Calculated properties

B2 CoGa (Pm3̄m), uniaxial strain ε = +1.2% along [001] by GW (G₀W₀@PBE) -> D(E) averaged from about 0.2 eV below to about 0.2 eV above EF 0.680 states/eV per atom, Fermi-surface average of vF 2.232 10⁵ m/s